Computed values

compound & case & method & remark & energy as two hydroxyls less that as the whole molecule [eV] \\
\hline
one H2O molecule incorporated in a-InGaZnO$_4$ (intact or as two OH groups) & at a site beside a void where it rests at charge 0 as two hydroxyls, with O bonded to Ga at 1.83 Å, Zn at 1.92 Å, and O bonded to Ga at 1.91 Å, In at 2.11 Å & DD-PBE0 & a learned potential made the glass; not checked against measurements, and a related check on crystals missed; one site in one model; includes a lasting rearrangement of the glass & -0.66 \\